Computed values

r2SCAN on r2SCAN+rVV10 geometries run on beta-Si₃N₄ (0001) (clean surface), surface Si atom (bonded to 3 N, and to Mo of the adsorbate; 0.1 Å below the adsorbate-free surface's top heavy atom) beside intact adsorbed Mo(CO)6, coverage 0.67 × 10¹⁴ cm⁻² (remark: the surface is metastable, as it has a lower form; at best metastable, as a reacted form is lower) finished: Bader charge of Si (ground state) = 2.31 e, Bader charge of Si (with the core hole, counting its charge) = 2.03 e
r2SCAN on r2SCAN+rVV10 geometries run on bare Si₀.₅Ge₀.₅(100) slab with surface dimers buckled in a p(2 × 2) pattern, surface Si atom (bonded to 2 Ge and Si, and to Mo of the adsorbate; 0.5 Å below the adsorbate-free surface's top heavy atom) beside reacted Mo(CO)6 (split into C5MoO5 (on Ge and Si) and CO (on Si)), coverage 0.82 × 10¹⁴ cm⁻² (remark: one random arrangement of the alloy; other products may be lower) finished: Bader charge of Si (ground state) = 0.11 e, Bader charge of Si (with the core hole, counting its charge) = -0.79 e
r2SCAN on r2SCAN+rVV10 geometries run on (101)-oriented α-cristobalite SiO₂ with surface concentrations of 2.4 × 10¹⁴ OSi(CH3)3/cm² and 2.4 × 10¹⁴ OH/cm², Si atom (in a molecule with no bond to the surface; bonded to 3 O and C) of intact adsorbed Si(nPr)(OMe)3, coverage 0.61 × 10¹⁴ cm⁻² (remark: one of several forms of this termination) finished: Bader charge of Si (ground state) = 3.09 e, Bader charge of Si (with the core hole, counting its charge) = 2.92 e, adsorbate's gain of Bader electrons with the core hole (which overstates the charge transfer) = 0.07